HgSe (Pmn21), (100) surface, 3.9 Å film by r²SCAN => E_vac − E_CBM 4.05 eV
ordered Cd₀.₈Hg₀.₂S₀.₆Se₀.₄(010) surface (R3m), 6.3 Å thin film by GGA-PBEsol => E_vac − E_CBM 4.27 eV
NaO (P63/mmc), (11-20) surface, 7.4 Å film by GGA-PBEsol => E_vac − E_CBM 1.14 eV
SrAl₂As₂(11-20) surface (P6₃/mmc), 4.0 Å thin film by r²SCAN => E_vac − E_CBM 2.73 eV